Calculated properties

Q: What does DFT (r2SCAN) give for vacancy-mediated migration of Fe in Ta₂C (tantalum hemicarbide) (P3̄m1) (substituting for Ta, as a complex with a vacant Ta site)?
A: The Fe magnetic moment at the saddle point is 2.62 Bohr magnetons, the transition-state relaxation volume is -7.5 Å³, the shortest Fe-C interatomic distance at the saddle point is 2.11 angstrom and the shortest Fe-Ta interatomic distance at the saddle point is 2.68 angstrom.

Q: What does optB86b-vdW on r2SCAN geometries give for vacancy-mediated migration of Fe in Ni₂Si (dinickel silicide) (Pnma) (Ni sublattice, paired with V_Ni, lattice parameters b < a < c)?
A: The Fe magnetic moment at the saddle point is 0.96 Bohr magnetons.

Q: What does RPBE on r2SCAN geometries give for Fe on Mo's site in MoC (P-6m2)?
A: The magnetic moment on the Fe atom is 0 Bohr magnetons.

Q: What does DFT (r2SCAN) give for interstitial Fe diffusion in Ti₅Si₃ (pentatitanium trisilicide) (P6₃/mcm)?
A: The Fe magnetic moment at the saddle point is 1.85 Bohr magnetons, the transition-state relaxation volume is 11.6 Å³, the shortest Fe-Ti interatomic distance at the saddle point is 2.31 angstrom and the shortest Fe-Si interatomic distance at the saddle point is 2.98 angstrom.

Task: estimate the RPBE on r2SCAN geometries result for vacancy-mediated migration of Fe in RuTi (Pm3̄m) (substituting for Ru, as a complex with a vacant Ru site).
Answer: Fe magnetic moment at the saddle point 0 Bohr magnetons

Task: estimate the RPBE on r2SCAN geometries result for Fe on Ti's site in Ti2AlC (P63/mmc).
Answer: magnetic moment on the Fe atom 1.76 Bohr magnetons